Calculated properties

compound	symmetry	method	remark	energy of formation [eV per atom]	lab value
Mo3WSe12	R-3	r2SCAN meta-GGA	-	-0.29	-
SnCd4Se4Te	R3m	N12	doubtful: it includes the strain energy of another functional's geometry	-0.35	-
WVC2	Pmm2	MACE-MPA-0 (machine-learned potential)	-	-0.18	-
TeO2	Ima2	N12	-	-1.05	TeO2 (P41212): formation enthalpy -77.3 kcal/mol (298 K)
GeBi2Se4	R-3m	r2SCAN+rVV10	-	-0.35	-
LiTiRuAs	F-43m	optPBE-vdW	-	-0.57	-
Ba2ZnO3	Pnma	r2SCAN meta-GGA	-	-2.42	-
cobalt phosphosulfide	Pmn21	r2SCAN meta-GGA	-	-0.63	-
PN2Br5	P1	PET-MAD-S 1.6+D3(BJ) (machine-learned potential)	-	-0.43	-
Ti2VMoN4	P-6m2	GGA-PBEsol	-	-1.31	-
NbRhPtCu	I-4m2	r2SCAN meta-GGA	-	-0.55	-
HfTiTa6Si4	Amm2	r2SCAN+SOC	-	-0.66	-